DFT results

crystal  space group  case  method  result  experiment
AgLiHgSiTe4  I-4  -  Hartree-Fock+SOC  computed smallest direct gap 6.110 eV  -
Bi2 Ge1 K2 Sn1  P3m1, trigonal  -  HISS  computed smallest direct gap 0.404 eV; shear modulus (Hill average) 14.77 GPa; Young's modulus (Hill average) 36.69 GPa; elastic constant C11 52.06 GPa; elastic constant C12 16.27 GPa; elastic constant C13 11.78 GPa  -
Sb2 Se3  P-3m1, trigonal  -  HSE12s  computed smallest direct gap 0.404 eV  Sb2 Se3 (phase not stated): smallest direct gap 1.17 eV (polycrystal, stoichiometric)
O4 Si1 Zn2  I-42m, tetragonal  -  DFT-HSE06  computed smallest direct gap 5.152 eV; hole mass (harmonic mean over directions) 1.700 m_e  O4 Si1 Zn2 (willemite, R-3): band gap 5.4 eV
Al1 Ga1 S2 Se1  Cm, monoclinic  +0.5% biaxial strain in the (100) plane  QSGW  computed smallest direct gap 4.059 eV  -
Al1 P1 S1 Zn1  R3m, rhombohedral  -  DFT-HSE06  computed smallest direct gap 3.123 eV  -
La2 N4 W1  Fddd, orthorhombic  -  DSH  computed smallest direct gap 2.986 eV  -
LaPbSbO6  P312  +1% biaxial strain in the (11-20) plane  DD-RSH-CAM  computed smallest direct gap 5.048 eV  -
S1 Se3 Sn5 Te1  R3m, rhombohedral  -  DFT-HSE06  computed smallest direct gap 0.348 eV; hole mass (harmonic mean over directions) 0.196 m_e  -
As2 O6 Sr1  C2/m, monoclinic  on the lattice of SrV2O6  DFT-HSE06  computed smallest direct gap 3.938 eV  -
CaCd2ZnSe4  R3m  -  DFT-HSE06  computed smallest direct gap 1.794 eV  -
Cs2 Hg1 S4 Sn1  C2, monoclinic  -  DFT-PBEsol  computed smallest direct gap 1.679 eV  -